Calculated properties

r2SCAN+rVV10 gives the reaction PH3(g) + H* → PH2* + H2(g) (exchange with a surface group; the two bonds swap partners) at a surface Si atom on H-covered Si(110) (1.25 nm² cell) a d(P–Si) at the TS (bond formed) of 2.49 Å, a d(H–H) at the TS (bond formed) of 1.07 Å, a R(P-H) in the transition-state geometry, bond broken of 1.61 Å, a R(Si-H) in the transition-state geometry, bond broken of 1.78 Å and a lower limit of the transition-state imaginary frequency of 1316 cm⁻¹.